DFT results

At the r2SCAN meta-GGA level, a V_S^{×} center (site 4 of 7) in Mg2Zn6S7Se (Cm) (32-atom cell, from the pure elements) shows a formation energy of 4.3 eV.
At the r2SCAN meta-GGA level, the (001) surface of La2NiAgZn (P21/m) (13.8 Å film) shows a surface energy of 0.7 J/m².
At the PBEsol+DMFT level, a neutral Ni vacancy in YNiB4 (I4/mmm) (24-atom cell) shows a largest lasting moment of a d shell in the paramagnet of 0.053 μB and a largest instantaneous moment of a d shell of 1.064 μB.
According to HSE03, a Ge_P center in CsNaPH (P3m1) (16.7% Ge) has a calculated widest gap near the Fermi level of 0.403 eV, a net spin moment of the cell of 1 μB and a largest spin moment on one atom of 0.279 μB.
According to r2SCAN meta-GGA, the (100) Co4Ni5 surface (I4/mmm) (3.7 Å film) has a density of states within about 0.2 eV of the Fermi level of 1.137 states/eV per atom, a spin polarisation near the Fermi level of -73.87 % and a largest spin moment on one atom of 2.135 μB.
According to r2SCAN meta-GGA, a V_C^{×} center (site 6 of 7) in Sn2Si6C7Ge (R3m) (48-atom cell) has a density of states within about 0.4 eV of the Fermi level of 0.113 states/eV per atom.
According to HSE06 hybrid DFT, the (010) Pb2SnS3 surface (Pmmn) (6.2 Å film) has an electron affinity of 3.3 eV.
At the DFT (PBEsol) level, V5MnSi2 (P-4m2) (remark: doubtful: the average over energy may be far from the value at the Fermi level itself, and can even change the other way) shows a density of states within about 0.4 eV of the Fermi level of 0.867 states/eV per atom.